Simulation summary

PET-MAD-S 1.6 (machine-learned potential) gives Y3PdIn5 [P-62m] a shear modulus (VRH average) of 40.84 GPa, a Young's modulus (Voigt–Reuss–Hill average) of 103.4 GPa, a c11 of 128.4 GPa, a c12 of 56.61 GPa, a c13 of 50.41 GPa and a c33 of 99.39 GPa.
LDA gives RhTeBr [P3m1] (remark: without LO-TO splitting) a highest phonon wavenumber at q = 0 (without LO–TO splitting) of 250 cm^-1.
r²SCAN gives Ge2PbS3 [P-3m1] a formation enthalpy of -0.29 eV atom⁻¹.
optPBE-vdW gives Ti4RuAu [P4/mmm] an electronic density of states near the Fermi level (within about 0.2 eV) of 0.624 states/eV per atom.